First-principles data

Task: estimate the PBEsol result for Ag2TlGaSSe3 in P1.
Answer: K$_0$ 54 GPa

Task: estimate the rev-vdW-DF2 result for CsKTiF6 in P312.
Answer: formation energy per atom -3.32 eV/atom

Q: What does r2SCAN give for Mo3WN2 in Pmm2 (+2% uniaxial strain along [001])?
A: The first-shell N bond distance (max.) is 2.265 Å and the mean transverse strain ε$_{trans}$ is -0.523 %.

Task: estimate the LDA result for tetragonal Bi$_5$Ga$_3$In$_2$ in I$\bar{4}$m2 (+1.6% biaxial strain in the (100) plane).
Answer: N(E) within ~0.2 eV of E$_F$ 0.109 states/eV per atom, strain energy 3.942 meV/atom and avg. in-plane stress (+ = tension) 1.160 GPa

Q: What does PBEsol give for InGa2P3 in C2221 (remark: without LO-TO splitting)?
A: The highest optical phonon frequency at Γ is 374 1/cm.

Q: What does optB88-vdW give for LaCuAs2 in R-3m (remark: doubtful: it includes the strain energy of another functional's geometry)?
A: The formation energy per atom is -0.48 eV/atom.

Task: estimate the HSE06 result for monoclinic AsHSr in P2$_1$/m (-0.8% biaxial strain in the (010) plane).
Answer: first-shell Sr bond distance (max.) 2.753 Å and ε$_{zz}$ (z normal to the (010) plane) 0.538 %

Q: What does MACE-MPA-0 (machine-learned potential) give for triclinic CrTa$_2$Ti$_2$ in P$\bar{1}$?
A: The mean atomic volume is 16.3 Å^3/atom.

Q: What does LDA give for hexagonal AlAsC$_2$Hf$_4$ in P$\bar{6}$m2 (on the lattice of Hf4SnC2As)?
A: The N(E) within ~0.2 eV of E$_F$ is 0.432 states/eV per atom.

Task: estimate the HSE06+D3(BJ) result for trigonal GaIn$_5$S$_3$Se$_3$ in P3m1 (+0.75% biaxial strain in the (0001) plane) (remark: without LO-TO splitting).
Answer: highest optical phonon frequency at Γ 293 1/cm

Task: estimate the r2SCAN result for cubic Ta in Im$\bar{3}$m.
Answer: electron-phonon mass enhancement parameter λ 1.011 and electron mean free path at room temperature 3.388 nm
Measurements on Ta (Im-3m) find an electron–phonon coupling constant of 0.73 (tunnelling).

Task: estimate the PBEsol result for tetragonal Rh$_3$Sb in I4/mmm.
Answer: N(E) within ~0.2 eV of E$_F$ 1.397 states/eV per atom, average Fermi velocity 2.345 10⁵ m/s, polycrystalline shear modulus in the Voigt-Reuss-Hill approximation 74.28 GPa, E$_{Hill}$ 201.6 GPa, elastic stiffness coefficient c$_{11}$ 297.4 GPa and elastic stiffness coefficient c$_{12}$ 207.7 GPa

Q: What does HSE06 give for CsInSe2 in I-4m2 (remark: without LO-TO splitting)?
A: The highest optical phonon frequency at Γ is 219 1/cm.

Task: estimate the MACE-MPA-0 (machine-learned potential) result for Ba2SbBr in P4/mmm (remark: without LO-TO splitting).
Answer: highest optical phonon frequency at Γ 111 1/cm

Q: What does r2SCAN+D3(BJ) give for tetragonal NSc$_2$TiZn in P4/mmm?
A: The mean atomic volume is 15.4 Å^3/atom.

Task: estimate the PET-MAD-S 1.6 (machine-learned potential) result for tetragonal Ga$_2$GeS in I$\bar{4}$2d (remark: without LO-TO splitting).
Answer: highest optical phonon frequency at Γ 303 1/cm